First-principles data

- ZrN in P63/mmc, (10-10) surface, 8.2 Å film: DFT (PBEsol) density of states within about 0.2 eV of the Fermi level 0.379 states/eV per atom
- Ag3Au, thin film exposing the (0001) face, around 7 angstroms thick, outermost silver swapped out for platinum: PBE+SOC (remark: doubtful) density of states within about 0.2 eV of the Fermi level 0.787 states/eV per atom
- Si2CGe in P3m1, (11-20) surface, 5.2 Å film: DFT (PBE) (remark: doubtful) density of states within about 0.2 eV of the Fermi level 0.151 states/eV per atom
- CuAl2, thin film exposing the (100) face, thickness ≈ 9 Å: PW91 density of states within about 0.2 eV of the Fermi level 0.377 states/eV per atom
- Al2Mg, thin film exposing the (11-20) face, ~7 Å thick ({110} of the parent cubic lattice), outermost Al replaced by Sn: PW91 (remark: doubtful) density of states within about 0.2 eV of the Fermi level 0.531 states/eV per atom
- InPdLi2 in F-43m, #216, (1 1 0) facet, 4.5 Å slab: PW91 density of states within about 0.2 eV of the Fermi level 0.356 states/eV per atom
- B20 NiSi in P213, (001) surface, 11.3 Å film: DFT (PBE) density of states within about 0.2 eV of the Fermi level 0.363 states/eV per atom
- half-Heusler LiInSn in F-43m, (110) surface, 7.1 Å film: DFT (PBE) density of states within about 0.2 eV of the Fermi level 0.209 states/eV per atom
- Hf2CO in R-3m, #166, (10-10) facet, 5.6 Å slab: DFT (PBE) density of states within about 0.2 eV of the Fermi level 0.465 states/eV per atom
- AlNiRuTa in P4mm, #99: WC density of states within about 0.2 eV of the Fermi level 0.836 states/eV per atom, mean Fermi velocity 3.428 10⁵ m/s
- body-centered cubic molybdenum, (1 1 0) facet, 11.2 Å slab: DFT-LDA density of states within about 0.2 eV of the Fermi level 0.829 states/eV per atom
- fcc iridium: DFT (PBE) density of states within about 0.2 eV of the Fermi level 0.909 states/eV per atom, mean Fermi velocity 7.928 10⁵ m/s